BaMgAu [P-62m] (+1.5% uniaxial strain along [11-20]) was studied in r2SCAN, where its mean transverse strain equals -0.822 %.